Simulation summary

wurtzite ZnO containing 25 at.% cadmium relative to total cations, (0001) film at -1% biaxial strain, one quasi-random Zn36Cd12O48 cell
functional: DFT (LDA)
remark: the same calculation in r2SCAN+rVV10 missed its lab check; the gap is narrow, which makes responses unsure
ε∞,⊥: 6.59
ε∞,∥: 6.41